Calculated properties

Compound  Case  Theory  Remark  Result
aqueous SiF3-OSi(OH)3 + H3PO4 reaction (Si–O cleavage, SiO2 cluster model)  6 added explicit waters, c(etchant) = 1 mol/L, along the associative path  ωB97M-V/C-PCM//B3LYP-D4  this method missed its lab check; the change with temperature is unreliable; a lower path may exist  lg(k/s⁻¹) per bond from Eyring theory at 80 °C and c(etchant) = 1 mol/L 3.0; lg(k/s⁻¹) per bond from Eyring theory at 160 °C and c(etchant) = 1 mol/L 2.6
the aqueous cleavage of the Ge-Ge bond of Ge(GeH3)2(OH)-GeH3 (a cluster model of germanium) by OH⁻ with N(CH3)4⁺  3 further explicit waters, etchant at 1 mol/L, its parts already together, direct path with no adduct  r2SCAN-D4/SMD//B3LYP-D4  this method missed its lab check; the change with temperature is unreliable; ωB97M-V's barriers for Ge and SiGe are far above those from measured etch rates  decadic logarithm of the Eyring–Polanyi rate per bond in s⁻¹ at 80 °C with the pre-formed etchant complex at 1 mol dm⁻³ 0.4
Si-C bond rupture in the SiF3-CH2NH2 model cluster by OH⁻(aq), representing a pristine or plasma-processed low-k film  3 added explicit waters, c(etchant) = 1 mol/L, along the associative path  DLPNO-CCSD(T)/CBS//B3LYP-D4 plus ωB97M-V/SMD solvation  this method missed its lab check; the change with temperature is unreliable  lg(k/s⁻¹) per bond from Eyring theory at 80 °C and c(etchant) = 1 mol/L -4.2
aqueous Hf–N bond cleavage by H2O in Hf(OH)3-NHHf(OH)3 (oxidized Hf nitride surface cluster)  hydrolytic cleavage in neat water with 3 additional explicit waters  LC-ωPBE-D3(BJ)/SMD//B3LYP-D4  this method missed its lab check; the change with temperature is unreliable; the metal has fewer neighbors than in many solids, so may react far more easily than its film; the metal may hold too few waters; ωB97M-V's barriers on metals are below measured ones; forms with a further bridge, which can be much lower, were left out  log10 of the pseudo-first-order Eyring rate constant per bond in s⁻¹ at 80 °C in pure water 1.9; log10 of the pseudo-first-order Eyring rate constant per bond in s⁻¹ at 160 °C in pure water 3.7
aqueous H3PO4 plus H3O⁺ etching step breaking the Si-O bond of Si(CH3)3-OSi(OH)3 (silylated oxide or low-k film cluster model)  3 extra explicit H2O, [preassociated etchant] = 1 M, direct route, no adduct  r2SCAN-D4/SMD//B3LYP-D4  this method missed its lab check  decadic logarithm of the Eyring–Polanyi rate per bond in s⁻¹ at 25 °C with the pre-formed etchant complex at 1 mol dm⁻³ -6.3
aqueous cleavage of the Zn-O bond of Zn(OH)(H2O)2-OSn(OH)3 (a cluster model of an oxide of In, Ga, Zn or Sn, such as IGZO or ITO) by HF with H3O⁺  extra explicit H2O: 3, etchant: 1 mol/L, preassociated, pathway: metal binds incoming ligand first  LC-ωPBE-D3(BJ)/SMD//B3LYP-D4  this method missed its lab check; the change with temperature is unreliable; the metal has fewer neighbors than in many solids, so may react far more easily than its film; the metal may hold too few waters; ωB97M-V's barriers on metals are below measured ones; forms with a further bridge, which can be much lower, were left out  decadic logarithm of the Eyring–Polanyi rate per bond in s⁻¹ at 80 °C with the pre-formed etchant complex at 1 mol dm⁻³ 7.1
Si nitride Si-N bond cleavage by HF2⁻ (Si(OH)3-NHSi(NH2)3 cluster, aqueous phase)  3 added explicit waters, c(etchant) = 1 mol/L, along the associative path  r2SCAN-D4/SMD//B3LYP-D4  this method missed its lab check; the change with temperature is unreliable; ωB97M-V's Si-N barriers are far below those from measured etch rates  lg(k/s⁻¹) per bond from Eyring theory at 80 °C and c(etchant) = 1 mol/L 3.5
attack of HF2⁻, accompanied by NH4⁺, that cleaves the Si–Ge bond of Si(GeH3)2(OH)-GeH3 (a molecular model of SiGe) in water  3 additional explicit water molecules, 1 M preassociated etchant, associative pathway  ωB97M-V/C-PCM//B3LYP-D4  this method missed its lab check; the change with temperature is unreliable; ωB97M-V's barriers for Ge and SiGe are far above those from measured etch rates  decadic logarithm of the Eyring–Polanyi rate per bond in s⁻¹ at 80 °C with the pre-formed etchant complex at 1 mol dm⁻³ 1.7